monoclinic InCuBr4 (C2/m, monoclinic) by SCAN → conduction-band effective mass 0.43 m0
tetragonal Ti2ZrPb3O9 (P4mm, tetragonal), +1.5% biaxial strain in the (001) plane, other dimensions held by PBE → conduction-band effective mass 1.01 m0
tetragonal Sn2LaKO6 (P4/mmm, tetragonal), +1.5% biaxial strain in the (001) plane by PBE → conduction-band effective mass 0.18 m0
In3ScN4 (Pc) by PBEsol → conduction-band effective mass 0.16 m0
ordered WSe1.5Te0.5, 2D sheet, +1.6% biaxial strain in its plane by LDA → conduction-band effective mass 0.28 m0
MgCd2ZnS4 (P3m1), +0.8% uniaxial strain along [11-20] by PBEsol → conduction-band effective mass 0.17 m0
rhombohedral ZnY2O4 (R3m, rhombohedral), -4.5% biaxial strain in the (11-20) plane by PBE → conduction-band effective mass 0.41 m0
BiAgCs2Cl6 double perovskite, -3.6% biaxial strain in the (111) plane by r2SCAN → conduction-band effective mass 0.39 m0
orthorhombic ZnSnCd2O4 (Amm2, orthorhombic) by PBE+D3(BJ) (remark: doubtful: the gap is so narrow that the bands may be inverted) → conduction-band effective mass 0.60 m0
K2CaC2O6 (R-3m), +1.5% biaxial strain in the (0001) plane by mBJ (remark: doubtful) → conduction-band effective mass 1.28 m0
SnZnO2 (P4mm) by r2SCAN+D3(BJ) → conduction-band effective mass 0.51 m0
monoclinic ZnPbS2 (Cm, monoclinic), +1.5% biaxial strain in the (010) plane, other dimensions held by LDA → conduction-band effective mass 0.20 m0